Computed values

PBE0-D3(BJ) run on the gas-phase reaction TeCl(OSiMe3) → TeCl + OSiMe3 finished: Te-O distance to the leaving ligand in the reactant = 1.927 Å, total Wiberg-Mayer bond order to the leaving ligand = 0.84, relaxed force constant of the bond that breaks = 352 N/m, Bader charge on the leaving ligand in the reactant = -0.54 e, electronic dissociation energy to unrelaxed fragments = 300 kJ/mol